Simulation summary

| crystal | system | method | remark | result |
|---|---|---|---|---|
| Si28B24N54C8H10 model of amorphous SiBCN with 8 at.% hydrogen | reaction B-N + HF → B-F + H-N of one molecule with one B-N bond, at one 1.45 Å bond picked for a low transition state and for a low product, with the attacked B bonded to 3 N, and the leaving N to 1 H and 2 B at angles of 104° and 118° to the bond | r2SCAN+rVV10 | the glass is a bond-switching model; this glass's gap and easiest reactions may be those of defects; the attacked bond doesn't fully break | zero-point correction to the reaction energy (from the free gas and the empty glass) 0.16 eV |
| clean SrO-terminated (001) surface of tetragonal SrTiO3 | etch step HCl(g) → Cl (on 2 Sr) + H (on 1 O) (HCl splitting its H-Cl bond, starting over Sr and O), surface area of 1.21 nm² per cell | r2SCAN+rVV10 | - | zero-point correction to the reaction energy (from the separated reactants to the product) 0.15 eV |